Simulation summary

Compound  System  Method  μ [D]
gaseous HNO  name: nitroxyl  ωB97M-V without VV10//ωB97X-D3(BJ)  1.68